Computed values

Li(110) on PbO(001) (litharge structure) by r2SCAN+rVV10 (remark: this method failed its lab check) -> work of separation 0.31 J/m², work of adhesion (at most twice the metal's surface energy) 0.31 J/m², contact angle 116 degrees
cubic ZrMo2 (110) with a cubic SrMg (110) overlayer by r2SCAN+rVV10 -> work of separation 2.14 J/m², shortest distance across 2.91 Å, contact potential -1.35 eV
rhombohedral Sb2Te2Se (0001) with a hexagonal Mn5Ge3 (0001) overlayer by r2SCAN+rVV10 (remark: this method failed a lab check: work of separation) -> work of separation 1.01 J/m²
cubic KHgF3 (110) with a hexagonal HfB2 (10-11) overlayer by r2SCAN+rVV10 (remark: this method failed a lab check: work of separation) -> work of separation 2.61 J/m²
tetragonal SrTiN2 (001) with a cubic Ba2MgWO6 (100) overlayer by r2SCAN+rVV10 -> work of separation 3.00 J/m², shortest distance across 2.02 Å, interface dipole 2.31 eV
rhombohedral TlErS2 (0001) with a cubic BaS (100) overlayer by r2SCAN+rVV10 -> work of separation 0.21 J/m², shortest distance across 3.36 Å, interface dipole -0.26 eV
Ir(001) on Al-ended Ti2AlN(0001) (211 MAX structure) by r2SCAN+rVV10 (remark: this method failed its lab check) -> work of separation 5.75 J/m², work of adhesion (at most twice the metal's surface energy) 5.75 J/m², contact angle 52 degrees
Pm-3m YPt3(110) on Pca21 HfO2(110) by r2SCAN+rVV10 (remark: this method failed a lab check: work of separation) -> work of separation 1.99 J/m²
hexagonal CdS (10-10) with an orthorhombic MoGe2 (100) overlayer by r2SCAN+rVV10 (remark: this method failed a lab check: work of separation) -> work of separation 1.28 J/m²
tetragonal ZnAl2Te4 (100) with a cubic ScAl3 (110) overlayer by r2SCAN+rVV10 (remark: this method failed a lab check: work of separation) -> work of separation 0.92 J/m²
I-4 ZnIn2Te4(100) on P212121 As2O5(100) by r2SCAN+rVV10 -> work of separation 0.96 J/m², shortest distance across 1.96 Å, interface dipole -0.89 eV
rhombohedral NaHF2 (01-12) with a hexagonal BN (0001) overlayer by r2SCAN+rVV10 -> work of separation 0.23 J/m², shortest distance across 2.86 Å, interface dipole -0.11 eV